Computed values

Task: estimate the HSE06+SOC result for the junction between MgSe and GaSb grown on InAs0.75P0.25(110) (remark: this method failed a lab check: barrier for electrons).
Answer: conduction band offset E_c(GaSb) − E_c(MgSe) -0.0344 eV

Q: What does r2SCAN+rVV10 give for Mg2NF(101)/AlGa3N4(010) [wurtzite (11-20)]?
A: The work of interfacial separation is 1.55 J m⁻², the minimum distance across the interface d_min is 1.73 Å and the interface dipole (ID) is -1.73 eV.

Q: What does r2SCAN+rVV10 with HSE06 band edges give for P63/mmc Na3Sb(10-10) on P3121 GaPO4(10-10)?
A: The valence band offset E_v(Na3Sb) − E_v(GaPO4) is 5.77 eV and the conduction band offset E_c(Na3Sb) − E_c(GaPO4) is -0.0576 eV.

Q: What does r2SCAN+rVV10 with HSE06 band edges give for Fm-3m Mg2Si(110) on F-43m BN(110)?
A: The valence band offset E_v(Mg2Si) − E_v(BN) is 2.64 eV and the conduction band offset E_c(Mg2Si) − E_c(BN) is -2.62 eV.

Task: estimate the a dielectric-dependent hybrid+SOC result for the junction between SrSn0.75Hf0.25O3 and Ca0.5Sr0.5ZrO3 grown on Ca0.5Sr0.5ZrO3(001) (remark: this method failed a lab check: barrier for electrons).
Answer: conduction band offset E_c(Ca0.5Sr0.5ZrO3) − E_c(SrSn0.75Hf0.25O3) 0.819 eV

Q: What does r2SCAN+rVV10 with HSE06 band edges give for Fm-3m KH(110) on Pm-3m BaSnO3(110), fit 4?
A: The valence band offset E_v(KH) − E_v(BaSnO3) is 2.21 eV and the conduction band offset E_c(KH) − E_c(BaSnO3) is 4.14 eV.

Q: What does r2SCAN+rVV10 give for MoP(10-10)/ZnF2(100), fit 4 (remark: this method failed a lab check: work of separation)?
A: The work of interfacial separation is 0.351 J m⁻².

Q: What does r2SCAN+rVV10 with HSE06 band edges give for AgIn5Se8(001) grown on BaSnO3(100)?
A: The valence band offset E_v(AgIn5Se8) − E_v(BaSnO3) is 0.561 eV and the conduction band offset E_c(AgIn5Se8) − E_c(BaSnO3) is -0.842 eV.